Calculations on Co substituting for Ir at the Σ5 (310)[001] symmetric tilt grain boundary in CsCl-type IrAl (substituting for Ir 1.3 Å from the boundary plane, one solute atom per 0.85 nm²) with r2SCAN (remark: not checked against measurements) yield a segregation energy from a substitutional site in bulk IrAl (negative if bound) of 0.36 eV.